Computed values

Q: What does r2SCAN+rVV10 give for a 4-atom Zn cluster on TiN(111) terminated by a complete O layer at the positions of the next N layer (lowest-energy non-flat-lying structure) (remark: an idealized termination)?
A: The shortest Zn-Zn distance in the cluster is 2.36 Å, the shortest adsorbate–O(surface) distance is 2.09 Å, the cluster charge by Bader (QTAIM) partitioning is 1.58 e, the total Hirshfeld spin moment of the cluster is 0.0 Bohr magnetons and the adhesion energy of the cluster to the support, without cluster relaxation energy (positive = attractive) is 3.39 eV.

Task: estimate the r2SCAN+rVV10 result for Zn6 cluster on Al(111) (minimum-energy surface-parallel geometry).
Answer: shortest Zn-Zn distance in the cluster 2.54 Å, shortest adsorbate–Al(surface) distance 2.58 Å, total Hirshfeld spin moment of the cluster 0.0 Bohr magnetons and adhesion energy of the cluster to the support, without cluster relaxation energy (positive = attractive) 6.65 eV